Within r2SCAN + transition-state theory with a kT/h prefactor, a near-interface Si dangling bond with one Ge and two Si back-bonds at SiO2-covered Si0.5Ge0.5(001) strained to Si (0.8 Å into the Si0.5Ge0.5 from interface 2, total charge +1, reaction: Si-H + H on an anion → bare Si + H2) (remark: one path at one site in one model; the same calculation in HSE06 missed its lab check) is found to have a log10 of the ZPE-corrected reverse rate constant in s⁻¹ at 125 °C of 8.2 and a log10 of the ZPE-corrected reverse rate constant in s⁻¹ at 400 °C of 10.4.
Within HSE06-D3(BJ)//r2SCAN+rVV10, the reaction O-Sb(NMe2)2* + H2O → O-Sb(NMe2)(OH)* + HNMe2 (co-reactant's ligand exchange; following O-H* + Sb(NMe2)3 → O-Sb(NMe2)2* + HNMe2; the grafted Sb is bonded to one O of the surface) on α-cristobalite SiO2(101) with single silanols (one OH per surface Si) at 4.9 per nm² (A = 1.63 nm² per surface cell) (remark: not checked against measurements; other bonds change too) is found to have a reaction energy ΔE, separated reactants → separated products of -0.26 eV, an E_rxn with the gaseous product still adsorbed, relative to the separated reactants of -0.56 eV and an energy of desorption of the gaseous product of 0.30 eV.
Hf on Al's site next to Y on Al's site in α-Al2O3 (R-3c) (in its lowest form at each charge) was studied in hybrid DFT (HSE06) (remark: not checked against measurements), where its V_rel (q = +1, EF = VBM) equals 23.1 Å³, its relaxation volume for q = +1, EF at the CBM equals 31.3 Å³, its biaxial strain coefficient of the formation energy ((001) plane, tensile strain positive) in charge state +1, Fermi energy at the valence-band maximum equals -641 meV/% and its ∂E_form/∂ε for [100] uniaxial loading with free lateral relaxation, tensile strain positive, charge +1, Fermi energy at the VBM equals -225 meV/%.
Within LAK on r2SCAN geometries, an O atom (neighbours Ga at 1.93 Å (which has 3 O), Zn at 1.98 Å (4 O), Zn at 2.02 Å (4 O), Zn at 2.05 Å (4 O); 3.9 Å from the defect) at an O vacancy holding one H (charge -1; as H on metal; the missing O was bonded to 1 Ga and 3 Zn; nearest metals Ga at 1.8 Å, Zn at 2.0 Å, Zn at 2.0 Å, Zn at 2.6 Å and In at 3.3 Å) in amorphous multicomponent oxide with In, Ga and Zn cations in a mole ratio of 1:3:6 (remark: such values missed their lab check; a learned potential made the glass; it may ionize in a larger cell; metals trap two of the electrons, and in HSE06 such forms are almost never as stable as charge +1) is found to have a C_Q (e²qQ/h) of ¹⁷O of 1.54 MHz and an EFG tensor asymmetry of 0.67.
V2AlC (P6_3/mmc) (MAX phase, [1-100] shear in the (0001) plane with the other five stress components relaxed) was studied in DFT (r2SCAN), where its true shear stress τ at γ = 13.1% equals 14.3 GPa and its true shear stress τ at γ = 14% equals 13.2 GPa.
Within r2SCAN molecular dynamics, the recoil ejection of SiCl from the surface of (110) face of silicon with every top atom singly terminated by hydrogen and a subsequent HCl loading of 0.8 nm⁻² (single 10.49 eV recoil event, entire SiCl fragment knocked perpendicularly away from the surface, initially held by 3 Si–Si bonds with its Si atom 2.59 Å lower than the highest atom, lateral cell area 1.25 nm², 0 K) is found to have a magnetic moment summed over the atomic spheres of the SiCl at 9.31 fs of 0.00 Bohr magnetons, a magnetic moment summed over the atomic spheres of the SiCl at 19.17 fs of 0.00 Bohr magnetons, a magnetic moment summed over the atomic spheres of the SiCl at 31.51 fs of 0.00 Bohr magnetons, a magnetic moment summed over the atomic spheres of the SiCl at 43.43 fs of 0.00 Bohr magnetons, a magnetic moment summed over the atomic spheres of the SiCl at 61 fs of 0.00 Bohr magnetons and a magnetic moment summed over the atomic spheres of the SiCl at 83 fs of 0.00 Bohr magnetons.
Substitutional Hf on the Mg site (Hf_Mg) in MgO (Fm-3m) (μ_tot(q = +2) = 0 μB, μ_tot(q = +1) = 1 μB) was studied in HISS (remark: such values missed their lab check), where its Franck–Condon energy EFC in final charge state +2, from the ground-state geometry of initial charge state +1 equals 1.36 eV, its Huang–Rhys factor S for relaxation in charge state +2 from the geometry of charge state +1 equals 16, its energy of the effective phonon mode at charge +2, 1D configuration coordinate for the +2/+1 transition equals 81 meV, its Franck–Condon energy EFC in final charge state +1, from the ground-state geometry of initial charge state +2 equals 1.36 eV, its Huang–Rhys factor S for relaxation in charge state +1 from the geometry of charge state +2 equals 17 and its energy of the effective phonon mode at charge +1, 1D configuration coordinate for the +2/+1 transition equals 78 meV.
the reaction Al(dmap)* → Al* + dmap* on Al/Cu-terminated θ-CuAl2(101) (dmap: 1-dimethylamino-2-propoxide) was studied in r2SCAN+rVV10//rev-vdW-DF2 (remark: the same calculation in rev-vdW-DF2 missed its lab check; the saddle has no imaginary mode on a rigid slab), where its intrinsic activation energy of the surface step, from the adsorbed reactant equals 1.21 eV.
Within DFT (r2SCAN), an In atom (neighbours O at 2.14, 2.16, 2.17, 2.22, 2.26 and 2.48 Å; nearest metal Zn at 3.18 Å) in amorphous multicomponent oxide with In, Ga and Zn cations in a mole ratio of 4:1:1 (quenched sample no. 7, free of defects) (remark: not checked against measurements; a learned potential made the glass) is found to have an In 1s binding energy shift in the initial-state approximation, relative to the In mean in the pristine film of 0.65 eV.
Within DFT (r2SCAN), an H atom (neighbours Ga at 1.58 Å (which has 3 O), In at 2.22 Å (5 O); nearest O at 2.78 and 2.81 Å) at an O vacancy holding two H (charge +2; as one H on metal and a hydroxyl; the missing O was bonded to 2 In and 1 Ga; nearest metals Ga at 1.8 Å, In at 2.3 Å, In at 2.9 Å, In at 3.7 Å and Ga at 3.7 Å) in amorphous indium-gallium oxide (1:1 In:Ga) (remark: such values missed their lab check, which had only other elements; a learned potential made the glass) is found to have a C_Q (e²qQ/h) of ²H of 0.075 MHz and an EFG tensor asymmetry of 0.15.
SiH3 adsorbed on Si-terminated MnP-type RhSi(011) (axes b < a < c) precovered with 4.4 CH2CHCH2 per nm² (in-plane cell area 1.58 nm²) was studied in optB88-vdW//rev-vdW-DF2 (remark: the same calculation in rev-vdW-DF2 missed its lab check on clean surfaces; an adsorbed state may be short-lived), where its adsorption energy difference from the bare surface (positive if weaker) equals 0.44 eV.
the vapor-phase conversion of IrCl3 and SiH2I2 into IrCl2I and SiH2ClI by exchange of ligands was studied in r2SCAN-D4//ωB97X-D3(BJ) (remark: not checked against measurements; strong spin-orbit coupling is left out), where its enthalpic barrier at 298 K from infinitely separated reactants along the triplet reaction path equals -49.7 kJ mol⁻¹.